First-principles data

Task: estimate the DFT (r2SCAN) result for an O atom (bonded to 1 In and 3 Zn; 3.34 Å from the defect) at an O vacancy holding two H (charge +2; as one H on metal and a hydroxyl; the missing O was bonded to 2 In and 1 Zn; nearest metals Zn at 1.9 Å, In at 2.0 Å, In at 2.0 Å, In at 3.2 Å and Zn at 3.9 Å) in amorphous In-Zn oxide (In:Zn = 1:2) (remark: not checked against measurements; a learned potential made the glass; without the cell's charged background, about 0.2 eV higher per unit of positive charge; with the core hole its sign may differ).
Answer: O 1s binding energy shift in the initial-state approximation, relative to the O mean in the pristine film 0.48 eV and initial-state contribution to the O 1s binding energy shift, referenced to the same atom with no defect present 0.28 eV

Task: estimate the DFT (r2SCAN) result for an O atom (bonded to 4 In; 2.83 Å from the defect) at an O vacancy (charge 0; the missing O was bonded to 3 In and 1 Ga; nearest metals In at 1.8 Å, In at 2.0 Å, Ga at 2.1 Å, In at 2.7 Å and Ga at 3.7 Å) in amorphous ternary oxide containing indium and gallium in a mole ratio of 3 to 1 (remark: not checked against measurements; a learned potential made the glass; it may ionize in a larger cell; with the core hole its sign may differ).
Answer: O 1s binding energy shift in the initial-state approximation, relative to the O mean in the pristine film 0.12 eV and initial-state contribution to the O 1s binding energy shift, referenced to the same atom with no defect present -0.16 eV

Task: estimate the DFT (r2SCAN) result for magnesium substituting for silicon in 3C-carborundum in No. 216 (spin state with total moment 1 μB for defect charge -1 and 0 μB for defect charge -2).
Answer: offset ΔQ of the potential energy curve minima for charge states -1 and -2 0.71 amu^½ Å and peak atomic displacement for the -1/-2 charge-state pair 0.07 Å

Task: estimate the hybrid DFT (HSE06) result for a complex of carbon substituting for aluminum and carbon substituting for aluminum in α-aluminum(III) oxide (charge +3, spin 1/2, about C1 symmetry, nucleus: O with 4 Al at 1.87 to 2.05 Å, 2.47 Å from the atom with the most spin).
Answer: isotropic ¹⁷O hyperfine constant A$_{iso}$ -18.6 MHz, anisotropic ¹⁷O hyperfine coupling constant b (A∥ = a + 2b) -23.1 MHz, e²qQ/h for ¹⁷O 0.91 MHz, asymmetry parameter η 0.87, net unpaired spin inside the atomic Voronoi polyhedron 0.131 electrons and s contribution to the site's PAW-sphere spin magnetisation 0.003 electrons

Q: What does rev-vdW-DF2 give for an ordered monolayer of the alcohol C18H38O (R-OH → RO* + H*, R = octadecyl, H* on a surface anion) on clean rutile TiO$_2$(110) (remark: not checked against measurements; sensitive to the slab's thickness; a small difference, which magnifies errors; at one density or more, not every molecule is bonded to the surface; at one density or more, protons moved, so the layer isn't quite the equation's product)?
A: The differential reaction energy per molecule from 3.49 to 5.23 molecules/nm² (negative = favorable) is -1.6 eV.

Q: What does DFT (PBEsol) give for the band of the C-C stretch of CH3 bonded to C (mixed with the rock of CH3 bonded to C; antisymmetric N-C stretch of CH2 bonded to C and N; the higher in wavenumber of 2 such; one mode per cell) at the reacting site before the step O-SiH2(NEt2)* + H2O → O-SiH2(OH)* + HNEt2 (earlier: SiH2(NEt2)2 binds at O-H and loses NEt2 as HNEt2) on amorphous InGaZnO$_4$ surface model (OH coverage = 6.9 nm⁻²) (1.2 nm² per periodic cell) (remark: such values missed their lab check in r2SCAN+rVV10; one small patch, and a learned potential made the glass)?
A: The harmonic wavenumber is 1053 cm-1.

Task: estimate the harmonic transition-state theory on rev-vdW-DF2 result for the surface reaction CHCCHCCH(ads) + O(ads) → CHCCHCC(ads) + OH(ads) on Ir(100) (remark: this method missed its lab check on barriers).
Answer: log10 of the forward rate constant in s⁻¹ at 200 °C, per site at unit coverages 4.8, log10 of the forward rate constant in s⁻¹ at 300 °C, per site at unit coverages 6.3, log10 of the forward rate constant in s⁻¹ at 400 °C, per site at unit coverages 7.3 and log10 of the reverse rate coefficient in s⁻¹ per surface site at 300 °C, for unit coverages of the reacting species 8.3

Q: What does DFT (r2SCAN) give for interstitial N in Os in P63/mmc (most stable site, N next to 4 Os)?
A: The shortest nitrogen-osmium distance is 1.87 Å and the distance between the N atom and the closest Os site of the perfect lattice is 1.51 Å.

Task: estimate the PBEsol ΔSCF on r2SCAN+rVV10 geometries result for a C atom (in C5HF6O2; bonded to 3 F and C; one of 2 alike) of reacted hexafluoroacetylacetone (enol) (split into C5HF6O2 (on Hf) and H (on O)) on OH-terminated m-HfO$_2$(001) (7.6 bridging OH nm⁻²) (surface coverage 0.95 nm⁻²) (remark: not checked against measurements; other products may be lower).
Answer: core-level C 1s binding-energy shift relative to C bonded to 3 F and C in gaseous Hhfac, a mean over 2 such atoms -1.64 eV

Task: estimate the hybrid DFT (HSE06) result for the oxygen vacancy complexed with 2 F in the vicinity of the interface of amorphous Al$_2$O$_3$ with bixbyite-type In$_2$O$_3$(001) (2.4 Å past interface 1 into the bixbyite In$_2$O$_3$) (remark: one site in one model; not checked against measurements).
Answer: binding energy (positive if bound) relative to 2 separate atoms of interstitial F 7.2 Å into the bixbyite In2O3 (Fermi level at the VBM of bixbyite In2O3) 3.94 eV and binding energy (positive if bound) relative to 2 separate atoms of interstitial F 7.2 Å into the bixbyite In2O3 (Fermi level at mid-gap of bixbyite In2O3) 3.94 eV

Q: What does ωB97M-V/SMD//B3LYP-D4 give for the fifth transition state in the aqueous cleavage of the Si-N bond of Si(NH2)2-NH in the ring Si(NH2)2NH(SiH2NH)3 (a cluster model of silicon nitride) by HF with H3O⁺ (3 further explicit waters, etchant at 1 mol/L, its parts already together, associative path; at this point: Si-N breaks)?
A: The Wiberg index of the scissile Si–N bond to the leaving group is 0.08, the IAO charge on the central Si atom is 1.82 e and the IAO partial charge of the leaving nitrogen atom is -1.02 e.

Task: estimate the hybrid DFT (HSE06) result for an interfacial N dangling bond backed by two Si and one Ga, with F added, in Si$_3$N$_4$ on the polar faces of Al$_{0.25}$Ga$_{0.75}$N (d = 1.4 Å into a-Si$_3$N$_4$ from the metal-polar (0001) Al$_{0.25}$Ga$_{0.75}$N interface (#1)) (remark: one site in one model; the passivant doesn't stay bonded at the defect; the defect moves or rebonds away from this site).
Answer: net spin magnetic moment in charge state -1 1 μ_B, F–Si bond length, the shortest bond of the F atom, in charge state -1 1.613 Å, Q(F) from IAO analysis, charge state -1 -0.56 e and Hirshfeld spin on the main spin-bearing atom, N, q = -1 0.75 μ_B

Task: estimate the ωB97M-V/C-PCM//B3LYP-D4 result for the wet-etch step in which aqueous HF$_2$⁻ breaks the Si-O bond of the SiO$_2$ cluster model Si(OH)$_2$F-OSiH$_3$ (no explicit water beyond the model, etchant concentration 1 mol·L⁻¹, associative mechanism) (remark: this method missed its lab check; with so few waters the separated reactants lie too high, so the etchant seems too reactive).
Answer: G$_{rel}$ of the reactant complex (RC) at 25 °C, with the infinitely separated reactants set to zero -11.1 kJ mol⁻¹, ΔG of TS1 for Si-F bond formation at 25 °C with respect to the separate reactants 8.6 kJ mol⁻¹, free energy of the adduct intermediate relative to the isolated reactants at 25 °C -8.0 kJ mol⁻¹, ΔG(separated reactants → TS2) for Si–O bond cleavage with transfer of hydrogen at 25 °C 25.6 kJ mol⁻¹ and Gibbs free energy change from the separated reactants to the product complex at 25 °C -21.8 kJ mol⁻¹

Task: estimate the PBE0-D3(BJ)/SMD//B3LYP-D4 result for breaking of the indium-oxygen (In-O) bond of the In$_2$O$_3$ model cluster In(OH)$_2$(H$_2$O)-OIn(OH)$_2$(H$_2$O) by ethanedioic acid in water (microsolvated by 3 extra waters, 1 mol/L etchant, metal binds the entering ligand first) (remark: this method missed its lab check; includes the metal's uptake of water; the metal may hold too few waters; forms with a further bridge, which can be much lower, were left out).
Answer: G$_{rel}$ of the reactant complex (RC) at 25 °C, with the infinitely separated reactants set to zero -101.5 kJ mol⁻¹, ΔG of TS1 for In-O bond formation at 25 °C with respect to the separate reactants -73.7 kJ mol⁻¹ and ΔG(separated reactants → transition state 2) for forming the In–O bond at 25 °C -92.0 kJ mol⁻¹

Task: estimate the hybrid DFT (HSE06) result for platinum substituting for zirconium in monoclinic zirconium(IV) oxide (total magnetic moment 1 μB for q = -1 and 0 μB for q = -2, metastable configuration at q = -1) (remark: one charge is never the lowest (negative U); such energies were too low in their lab check).
Answer: classical (Franck-Condon) emission energy for radiative electron capture at charge -1 1.98 eV and vertical photoionisation energy for electron release from charge state -2 4.04 eV

Q: What does r2SCAN+rVV10//rev-vdW-DF2 give for the reaction Al(CH3CH(CH2)CH3)3Cl* + Ni(tmeda)Cl* → Ni(CH3CH(CH2)CH3)(tmeda)Cl* + Al(CH3CH(CH2)CH3)2Cl* on Al-terminated NiAl(100) (tmeda: tetramethylethylenediamine) (remark: this method puts whole depositions too far uphill)?
A: The reaction energy at infinite separation of the adsorbed species is 2.29 eV.

Task: estimate the LAK on r2SCAN geometries result for InN (P63mc) with Se on 2.78% of the N sites (8.9×10²⁰ cm⁻³) (periodic array of neutral dopants, at the undoped r2SCAN lattice, no spin-orbit coupling) (remark: not checked against measurements).
Answer: energy shift of the top of the valence band on doping, with the cores of the host atoms lined up -0.034 eV, spectral weight retained by the valence band edge 97 %, proportion of the VBM wavefunction residing on Se 1.2 %, CBM energy of the doped crystal relative to the pristine CBM, after alignment at the host cores -0.008 eV, spectral weight retained by the conduction band edge 98 % and Se character of the CBM 0.8 %

Task: estimate the HSE06 ΔSCF on r2SCAN geometries result for a complex of beryllium substituting for indium and a phosphorus vacancy in zinc-blende indium monophosphide (charge 0, atom: In with 3 P at 2.60 to 2.66 Å and 1 In at 3.17 Å, 2.1 Å from the defect) (remark: such values missed their lab check, which had only other elements; one k-point can split like atoms by about 0.3 eV).
Answer: In 3d core-level shift relative to the perfect crystal -0.03 eV

Q: What does r2SCAN with HSE06 band edges give for manganese substituting for hafnium in hafnium zirconate in No. 2 (atomically ordered alloy, growth limit most favourable to defect formation, manganese and hafnium chemical potentials of -4 and -9.21 eV, respectively, measured from the elements) (remark: not checked against measurements)?
A: The formation energy at the VBM for charge state +1 is 0.66 eV, the formation energy at the VBM for charge state 0 is 1.31 eV, the formation energy at the VBM for charge state -1 is 3.67 eV, the formation energy at the VBM for charge state -2 is 6.68 eV and the formation energy ΔE$_f$ with the Fermi level at the center of the bandgap is 0.98 eV.

Task: estimate the binary-encounter-Bethe (BEB) theory on G0W0 levels//ωB97X-D3(BJ) result for gaseous SeO2F (name: fluorodioxoselenium) (remark: not checked against measurements).
Answer: 15 eV total electron ionisation (EI) cross-section 0.326 Å², 20 eV total electron ionisation (EI) cross-section 1.55 Å², 30 eV total electron ionisation (EI) cross-section 3.80 Å², 50 eV total electron ionisation (EI) cross-section 6.12 Å², 70 eV total electron ionisation (EI) cross-section 6.98 Å² and 100 eV total electron ionisation (EI) cross-section 7.25 Å²

Q: What does harmonic transition-state theory on r2SCAN+rVV10//rev-vdW-DF2 give for the reaction HI* → H* + I* on Rh(111) precovered with 9.9 CO per nm² (1.01 nm² cell) (remark: the same calculation in rev-vdW-DF2 missed its lab check on clean surfaces' barriers; the slab's lower magnetic state isn't used)?
A: The log10 of the reverse rate coefficient in s⁻¹ per surface site at 300 °C, for unit coverages of the reacting species is -2.2.

Task: estimate the r2SCAN with semicore states result for an O atom (bonded to 2 In and 2 Zn at 1.92 to 2.50 Å) in amorphous In-Zn oxide (In:Zn = 2:1) (defect-free, quenched sample 5) (remark: such values missed their lab check; a learned potential made the glass).
Answer: electric quadrupole coupling constant C_Q of the O-17 nucleus -2.37 MHz

Task: estimate the DFT (LDA) result for rock salt GaN with Li on 12.5% of the cation sites and Ti on 25% of the cation sites (stress-free, one quasi-random Ga30Ti12Li6N48 cell) (remark: not checked against measurements).
Answer: a lattice parameter 4.192 Å

Q: What does DFT (r2SCAN) give for an O atom (bonded to 2 Ga; 3.20 Å from the defect) at an O vacancy holding one H (charge +1; as H on metal; the missing O was bonded to 3 Ga; nearest metals Ga at 1.8 Å, Ga at 1.9 Å, Ga at 2.9 Å, Ga at 3.5 Å and Zn at 3.5 Å) in amorphous Ga-Zn oxide (Ga:Zn = 2:1) (remark: not checked against measurements; a learned potential made the glass; without the cell's charged background, about 0.2 eV higher per unit of positive charge; with the core hole its sign may differ)?
A: The O 1s binding energy shift in the initial-state approximation, relative to the O mean in the pristine film is -0.09 eV and the initial-state contribution to the O 1s binding energy shift, referenced to the same atom with no defect present is 0.28 eV.